Compound	Symmetry	System	Theory	Remark	Result
amorphous SiO2 surface with 4.1 OH nm⁻²	-	etch step (*O)3SiF + H(g) → (*O)2SiF• + *OH (H• breaking the Si-O back bond, from the O side), Si site, starting bonds (Å): F 1.58, O 1.60, O 1.61, O 1.63, cell 1.45 nm²	r2SCAN+rVV10	this method missed its lab check on barriers; one patch of a glass that a learned potential made; one site of one small amorphous model; semilocal DFT tends to lower or remove radicals' barriers; the reference surface relaxed to a lower form; the surface is metastable, as it has a lower form	ΔE‡ relative to the adsorbed state 1.45 eV; ΔETS (relative to the separated reactants) 1.33 eV; Ea,rev 1.62 eV; overall barrier (largest rise from any state to a later one) 1.45 eV
reaction Rh(hfac)* + O* → Rh* + CF3C(O)2CHC(CF3)O* on Rh(111)	-	hfac: hexafluoroacetylacetonate	r2SCAN+rVV10//rev-vdW-DF2	this method puts whole depositions too far uphill; the slab's lower magnetic state isn't used	reaction energy at infinite separation of the adsorbed species 0.90 eV
clean Ru(0001) surface	-	reaction Ta(NMe2)5 → Ta(NMe2)4* + NMe2* (Ta(NMe2)5 = pentakis(dimethylamido)tantalum) at a full inhibitor layer of bis(dimethylamino)dimethylsilane (bound by SiMe2(NMe2)2 → SiC6H17N2* + ½ H2; 1.9 per nm²), less one molecule per cell,, slab cell with a surface area of 1.57 nm²	optB88-vdW//r2SCAN+rVV10	not checked against measurements; an unconfirmed saddle; the inhibitors move aside, over an unknown barrier	saddle-point energy relative to the isolated reactants 0.05 eV; ΔE‡ (from the adsorbed state) 1.46 eV; ΔE‡ shift of the TS level by the inhibitor (inhibited − uninhibited, best site on each) 1.59 eV
amorphous In-Ga-Zn oxide (In:Ga:Zn = 2:3:1)	-	O atom (bonded to 2 In and 2 Zn; 3.64 Å from the defect) at interstitial H (charge -1; as H on metal; nearest metals Ga at 1.6 Å, In at 2.2 Å, Ga at 3.0 Å, Zn at 3.0 Å and Ga at 3.3 Å)	HSE06 on r2SCAN geometries	such values missed their lab check; a learned potential made the glass; usually not the lowest form at this charge; includes a lasting rearrangement of the glass; the sign means little, as η is near 1	¹⁷O quadrupole coupling constant (C_Q) -1.57 MHz
HfSiO4	I4_1/amd, No. 141	Al-on-Si substitution (AlSi), charge-state-specific ground-state geometry	r2SCAN	not checked against measurements	lowest of the three principal elastic dipole components, charge -1, Fermi level pinned to the VBM (positive = lattice dilation) 5.9 eV; middle eigenvalue of the elastic dipole tensor, charge state -1, EF at the valence band maximum (positive for lattice expansion) 5.9 eV; P1 in the -1 charge state for EF = Ev (elastic dipole principal values ordered P1 ≥ P2 ≥ P3, positive for dilatation of the crystal) 12.9 eV
a-Al2O3 with a surface OH coverage of 7.2 per nm²	-	reaction [C2H3O2]* + Ru(EtCp)2 → EtCp* + [C2H3O2]Ru(EtCp)* (Ru(EtCp)2 = bis(ethylcyclopentadienyl)ruthenium) at a full inhibitor layer of acetic acid (bound by AcOH + OH* → C2H3O2* + H2O; 5.4 per nm²), less one molecule per cell,, slab cell with a surface area of 1.11 nm²	r2SCAN+rVV10	not checked against measurements; from a constrained structure, not a true saddle; one patch of a glass that a learned potential made; the reference layer relaxed to a lower form; the slab has a lower form	saddle-point energy relative to the isolated reactants 3.46 eV; ΔE‡ (from the adsorbed state) 4.32 eV
the aqueous cleavage of the Si-N bond of Si(NH2)3-NH2 (a cluster model of silicon nitride) by two HF	-	3 further explicit waters, etchant at 1 mol/L, its parts already together, associative path	DLPNO-CCSD(T)/CBS//B3LYP-D4 plus ωB97M-V/SMD solvation	this method missed its lab check; the change with temperature is unreliable; ωB97M-V's Si-N barriers are far below those from measured etch rates	log10 of the Eyring rate constant per bond (s⁻¹) at 80 °C and 1 M preassociated etchant 6.5
gas-phase reaction Sc(OtBu)3 → Sc(OtBu)2 + OtBu	-	-	PBE0-D3(BJ)	not checked against measurements	bond dissociation enthalpy at 298 K 460.1 kJ/mol; entropy of reaction at 298 K and 1 bar 162 J/(mol K)